First-principles data

CrTe$_2$ (No. 227) by PBE -> electronic DOS g(E$_F$) 0.64 per eV per atom
LuPtGe (Pnma) by r²SCAN -> electronic DOS g(E$_F$) 0.344 per eV per atom
RaRuPdSb$_2$ (No. 129) by r²SCAN -> electronic DOS g(E$_F$) 0.60 per eV per atom
anti-PbO-type CoS by r²SCAN -> electronic DOS g(E$_F$) 0.522 per eV per atom
Y$_4$AsP$_2$ (No. 15) by r²SCAN -> electronic DOS g(E$_F$) 0.372 per eV per atom
ThCr2Si2-type BaPd2As2 (I4/mmm) by r²SCAN -> electronic DOS g(E$_F$) 0.424 per eV per atom
ZrMnIr$_2$ (No. 225) by r²SCAN -> electronic DOS g(E$_F$) 0.202 per eV per atom
NbOsB (Pmma) by r²SCAN -> electronic DOS g(E$_F$) 0.438 per eV per atom
Ac3Pd4Bi (Pmmm) by r²SCAN -> electronic DOS g(E$_F$) 0.49 per eV per atom
Li$_3$AgGe (No. 194) by r2SCAN+rVV10 -> electronic DOS g(E$_F$) 0.213 per eV per atom
MgMn$_3$As$_2$ (No. 129) by r²SCAN -> electronic DOS g(E$_F$) 0.34 per eV per atom
W$_6$Co$_{16}$Si$_7$ (No. 225) by r²SCAN -> electronic DOS g(E$_F$) 0.77 per eV per atom